Simulation summary

- Nb2CAs MAX phase: phonons alone in PBEsol, at 300 K electron mean free path λ (300 K) 7.6 nm
- Ba3In2Ge2 (space group Immm): phonons alone in PBEsol, at 300 K electron mean free path λ (300 K) 3.3 nm
- copper germanium telluride (space group Imm2): phonons alone in PBEsol, at 300 K electron mean free path λ (300 K) 12.9 nm
- zirconium silicon selenide (space group P4/nmm): phonons alone in PBEsol, at 300 K electron mean free path λ (300 K) 27.9 nm
- Sc2OsZn (space group Fm-3m): phonons alone in PBEsol, at 300 K electron mean free path λ (300 K) 8.7 nm
- Zr2N (space group I4_1/amd): phonons alone in r²SCAN, at 300 K electron mean free path λ (300 K) 5.0 nm
- Mg2RhPt (space group Fm-3m): phonons alone in r²SCAN, at 300 K electron mean free path λ (300 K) 32.7 nm
- B2 MgRh: phonons alone in PBEsol, at 300 K electron mean free path λ (300 K) 16.0 nm
- YCuSn (space group P6_3mc): phonons alone in r²SCAN, at 300 K electron mean free path λ (300 K) 33.5 nm
- La2PdPtP2 (space group P-6m2): phonons alone in PBEsol, at 300 K electron mean free path λ (300 K) 7.8 nm
- LuAlC (space group Cmcm): phonons alone in r²SCAN, at 300 K electron mean free path λ (300 K) 23.3 nm
- C15 LaPt2: phonons alone in PBEsol, at 300 K electron mean free path λ (300 K) 9.4 nm